Calculations on an O atom (bonded to 1 In, 2 Ga and 1 Zn; 3.45 Å from the defect) at an O vacancy holding two H (charge +2; as one H on metal and a hydroxyl; the missing O was bonded to 2 In, 1 Ga and 1 Zn; nearest metals Ga at 2.0 Å, In at 2.2 Å, Zn at 2.5 Å, In at 2.5 Å and Zn at 3.2 Å) in InGaZnO₄ (amorphous) with LAK on r2SCAN geometries (remark: such values missed their lab check; a learned potential made the glass) yield a ¹⁷O quadrupolar coupling constant C_Q of -2.81 MHz.
Calculations on the reaction O-H* + RuCp2 → O-Ru(C5H5)* + CpH (RuCp2 = bis(cyclopentadienyl)ruthenium) on a-SiO₂ with a surface OH coverage of 4.1 per nm² (lateral cell area 1.45 nm², under 10 Pa of gas) with transition-state theory on ωB97M-V//r2SCAN+rVV10 (remark: r2SCAN+rVV10 missed its lab check on sticking probabilities; includes a surface proton's move; one patch of a glass that a learned potential made; the adsorbed and transition states count from slightly different forms of the surface; the reference surface relaxed to a lower form; the slab has a lower form) yield a log10 of the net rate per site in s⁻¹ at 150 °C, ignoring competing reactions of -13.9, a log10 of the net rate per site in s⁻¹ at 250 °C, ignoring competing reactions of -10.4, a log10 of the net rate per site in s⁻¹ at 350 °C, ignoring competing reactions of -8.1 and a log10 of the net rate per site in s⁻¹ at 450 °C, ignoring competing reactions of -6.8.
With r2SCAN ΔSCF on r2SCAN+rVV10 geometries, we obtain for a C atom (in C8H25HfN4; bonded to 3 H and N; C-N 1.47 Å; one of 2 alike) of reacted Hf(NMe2)4 (turned into C8H25HfN4 (with H from the slab, on Hf and O)) on hydroxylated monoclinic HfO₂(001) surface (7.6 bridging OH/nm²) (adsorbate coverage of 0.95 per nm²) (remark: not checked against measurements; other products may be lower) a C 1s binding energy minus that of C bonded to 3 H and one N in Hf(NMe2)4 gas of -0.98 eV, an initial-state contribution to the C 1s core-level shift relative to C bonded to 3 H and N in gas-phase Hf(NMe2)4 of 0.28 eV and a C 1s final-state shift referenced to C bonded to 3 H and N in gaseous TDMAHf of -1.26 eV.
Calculations on CH₂CNC adsorbed on Ru(0001) already carrying 7.9 CH adsorbates per square nanometre (surface cell area 1.02 nm²) with rev-vdW-DF2 (remark: the layer rearranges into a lower form than its reference) yield a nearest surface Ru distance from adsorbate C of 1.98 Å, a nearest surface Ru distance from adsorbate N of 2.21 Å, a longest C-N bond length in the adsorbate of 1.40 Å, a d(C–C) in the adsorbate of 1.44 Å and a longest C-H bond length in the adsorbate of 1.10 Å.
With r2SCAN + Landauer transport, we obtain for Mn at the interface of a Σ13 (431)[1̄11] symmetric tilt bicrystal of fcc Cu (on Cu sites, solute coverage 1.02 atoms/nm²) (remark: this method missed its lab check on pure metals' clean boundaries; the functionals differ widely on the added resistance; what a magnetic solute adds depends strongly on the functional; may not be converged) a ΔRA relative to the clean boundary of 0.013 fΩ m², an ASR (area-specific resistance) of 0.155 fΩ m², a ⟨R⟩, average electron reflection probability of 15.2 % and a Landauer conductance per unit area of 0.9809 ×10¹⁵ S/m².
With rev-vdW-DF2//r2SCAN+rVV10, we obtain for the etch step (*Si)2(*SiCl)Si• + COF2(g) → (*Si)2(*SiCl)SiF + COF(g) (the dangling bond taking F from COF2) on Si(100)-(2×1), with one Cl on each dimer atom (1.18 nm² cell) (remark: not checked against measurements) an E_rxn (non-interacting products minus non-interacting reactants) of -0.40 eV, a ΔE (separated reactants → adsorbed products) of -0.55 eV and an E_des of the gaseous product of 0.15 eV.
With r2SCAN+rVV10, we obtain for the removal of one surface atom as NH3(g) on AlN(10-10), with one NH2 on each top Al and one H on each top N, after adsorbing 4.3 HF per nm² (0.93 nm² surface cell) (remark: not checked against measurements; an upper bound) a ΔE_removal at the most favorable site found, with any ligands drawn from the surface of 0.54 eV.
Calculations on the reaction Hf(NO3)4 → Hf(NO3)3* + NO3* on amorphous WO₃ with 4.1 OH/nm² (model of the native oxide on W) (lateral cell area 1.46 nm², under 10 Pa of gas) with transition-state theory on HSE06-D3(BJ)//r2SCAN+rVV10 (remark: r2SCAN+rVV10 missed its lab check on sticking probabilities; one patch of a glass that a learned potential made; the product can fall back, so it assumes a further step that takes 1 s; the saddle covers only part of the step; with estimated vibrations) yield a log10 of the net rate per site in s⁻¹ at 150 °C, ignoring competing reactions of -4.2, a log10 of the net rate per site in s⁻¹ at 250 °C, ignoring competing reactions of -5.7, a log10 of the net rate per site in s⁻¹ at 350 °C, ignoring competing reactions of -7.1 and a log10 of the net rate per site in s⁻¹ at 450 °C, ignoring competing reactions of -8.1.
Calculations on the reaction MoOCl4* → MoOCl3* + Cl* on Mo(321) precovered with 10.8 H per nm² (1.11 nm² cell) with harmonic transition-state theory on rev-vdW-DF2 (remark: this method missed its lab check on clean surfaces' barriers; it may split as it lands; may be too fast, as any rise to the separated fragments isn't counted) yield a lg(k_fwd/s⁻¹) at 200 °C of 12.6, a lg(k_fwd/s⁻¹) at 300 °C of 12.6 and a lg(k_fwd/s⁻¹) at 400 °C of 12.6.